DyHo₂YN₄ [P2/m] by DFT-r2SCAN => m*_h,b 0.48 mₑ, valence-band hole effective mass at an angle of 10° to the reciprocal axis c* 0.50 mₑ, hole effective mass m_h* at 10° from [100] 0.51 mₑ